Calculated properties

When Pd3Ca2O5 in #66 is calculated with DFT-r2SCAN, the density is 6.65 g/cm³, the energy above competing phases is 54 meV/atom and the cohesive energy is 4.74 eV/atom. We ran DFT-r2SCAN on SnPtGe in #64 and found that its density is 10.90 g/cm³, its energy above competing phases is 120 meV/atom, its cohesive energy is 4.56 eV/atom and its states at Fermi level is 0.29 per eV per atom. We ran HSE06+D3 on GeSi17C18 in #6 and found that its density is 3.49 g/cm³. When Al9AgP4Se8 in #5 is calculated with DFT-r2SCAN, the density is 3.60 g/cm³, the energy above competing phases is 12 meV/atom and the cohesive energy is 3.99 eV/atom.